* Ba3La2PuTe6 (#12): r2SCAN+rVV10 DOS at the Fermi level 0.52 per eV per atom